O vacancy near the amorphous ZrO₂/amorphous Al₂O₃ interface, within non-crystalline Al₂O₃, 0.9 Å from interface no. 1 by HISS (remark: one site in one model; a metastable level in HSE06; includes a wider rearrangement of the stack; a lower structure may be missing; the same calculation in HSE06 missed its lab check) → Fermi level above the amorphous ZrO₂ VBM at which charge states +2 and +1 have equal formation energy 5.26 eV
O vacancy near the amorphous ZrO₂/amorphous SiO₂ interface, site in the amorphous SiO₂ film, 4.1 Å off interface 2, CN = 2 (Si) by r2SCAN (remark: one site in one model; not converged with the cell's size; the same calculation in HSE06 missed its lab check) → Fermi level above the amorphous ZrO₂ VBM at which charge states +2 and 0 have equal formation energy 1.44 eV